{"formula": "a-(Y2O3)0.227(HfO2)0.405(ZrO2)0.368", "xc": "r2SCAN+rVV10", "remark": "a learned potential made the glass", "average Born effective charge of Hf [e]": 4.87, "average Born effective charge of O [e]": -2.50, "average Born effective charge of Y [e]": 3.87, "average Born effective charge of Zr [e]": 5.00}
{"formula": "a-(Y2O3)0.383(HfO2)0.438(Ta2O5)0.18", "xc": "r2SCAN+rVV10", "remark": "a learned potential made the glass", "phonon heat capacity Cv(500 K) in the harmonic approximation [J g⁻¹ K⁻¹]": 0.390, "phonon heat capacity Cv(600 K) in the harmonic approximation [J g⁻¹ K⁻¹]": 0.402}